Calculated properties

Within r2SCAN, praseodymium magnesium germanide (Pr₄Mg₇Ge₆) (C2/m) is found to have a 11 component of the elastic stiffness tensor in Voigt notation of 126 GPa, a 12 component of the elastic stiffness tensor in Voigt notation of 36.3 GPa, a 13 component of the elastic stiffness tensor in Voigt notation of 24.1 GPa, a 22 component of the elastic stiffness tensor in Voigt notation of 128 GPa, a 23 component of the elastic stiffness tensor in Voigt notation of 37.5 GPa and a 33 component of the elastic stiffness tensor in Voigt notation of 122 GPa.

scandium zirconium antimonide (Sc₃Zr₂Sb₃) (P6₃/mcm) was studied in r2SCAN, where its 11 component of the elastic stiffness tensor in Voigt notation equals 167 GPa, its 12 component of the elastic stiffness tensor in Voigt notation equals 76.5 GPa, its 13 component of the elastic stiffness tensor in Voigt notation equals 42.3 GPa, its 33 component of the elastic stiffness tensor in Voigt notation equals 185 GPa and its 44 component of the elastic stiffness tensor in Voigt notation equals 46.1 GPa.